a freestanding HfO2 membrane with (001) faces and 7 cation layers, derived from the polar oIII polymorph (Pca2_1) (c as the polar axis, unpassivated, surface polarity assigned as cleaved) was studied in one-shot HSE06 on r2SCAN+rVV10 orbitals and geometries (remark: not checked against measurements), where its energy of the parent bulk crystal relative to the bulk monoclinic (P21/c) phase equals 71.9 meV per cation.

Within r2SCAN on r2SCAN+rVV10 geometries, an unsupported 8-cation-layer ZrO2 (100) slab cleaved from the centrosymmetric orthorhombic Pbcn phase (Miller indices referred to a 5.0 × 5.6 × 5.2 Å cell, clean surface) (remark: not checked against measurements) is found to have an energy of the parent bulk crystal relative to the bulk monoclinic (P21/c) phase of 125.9 meV per cation.

Within PBEsol on r2SCAN+rVV10 geometries, a freestanding (101)-oriented tetragonal Hf0.5Zr0.5O2 (P42/nmc) thin film with a thickness of 5 cation layers (indexing cell: 3.6 × 3.6 × 5.2 Å, cation order: alternating Hf/Zr planes, H2O coverage: 4 per 45 Å² cell on each face) (remark: not checked against measurements) is found to have an energy of the parent bulk crystal relative to the bulk monoclinic (P21/c) phase of 106.6 meV per cation.